Simulation summary

compound	symmetry	method	calculated band-gap energy [eV]
Ge5SSe3Te	R3m, No. 160	revTPSS	0.4